Q: What does vdW-DF-C09 give for cubic SnLa3 (space group Pm-3m)?
A: The average DOS within approximately ±0.4 eV of the Fermi level is 1.113 states/eV per atom.

Q: What does DFT (PBEsol) give for monoclinic AuPdPt10 (space group C2/m)?
A: The average DOS within approximately ±0.4 eV of the Fermi level is 1.405 states/eV per atom, the G_VRH is 65.01 GPa, the E_VRH is 180.6 GPa, the max. Γ phonon freq. (computed cell) is 206.6 cm^-1, the energy relative to the composition-weighted average of Pt5Pd and Pt5Au in their Cmmm forms is 3.220 meV atom⁻¹ and the Hill-averaged Poisson ratio is 0.389.